Crystal  System  Method  Remark  Result
pristine GaAs(110)  surface Ga atom (bonded to 3 As, and to O of the adsorbate; 0.5 Å below the adsorbate-free surface's top heavy atom; one of 2 alike) beside intact adsorbed MoO2Cl2, areal coverage of 0.74 per square nanometer  HSE06 ΔSCF on r2SCAN+rVV10 geometries  its lab check passed, but had no case like this  XPS chemical shift of Ga 2p3/2 from the substrate component 0.12 eV
AlBr* → Al* + Br* on Al-terminated Al3Ti(110)  -  harmonic transition-state theory on optB88-vdW//rev-vdW-DF2  the same calculation in rev-vdW-DF2 missed its lab check on barriers  decadic logarithm of the forward rate coefficient in s⁻¹ at 200 °C 6.1; decadic logarithm of the forward rate coefficient in s⁻¹ at 300 °C 7.2; decadic logarithm of the forward rate coefficient in s⁻¹ at 400 °C 8.0; common logarithm of the rate constant of the back reaction in s⁻¹ per site, at 300 °C and unit coverages 9.0; log10 of the reactive sticking coefficient at 300 °C 0.0
amorphous In-Ga-Zn oxide (In:Ga:Zn = 2:2:1)  O atom (bonded to 3 In and 1 Ga at 1.84 to 2.27 Å), defect-free, quenched sample 8  LAK on r2SCAN geometries  such values missed their lab check; a learned potential made the glass  ¹⁷O quadrupolar coupling constant C_Q -2.53 MHz
CH3C(CH2)CH3 on Al/Co-terminated CoAl(110)  -  RPBE//rev-vdW-DF2  the same calculation in rev-vdW-DF2 missed its lab check  energy of adsorption (negative = exothermic) -0.08 eV; formation energy (reference species: CH4(g), H2(g)) 3.60 eV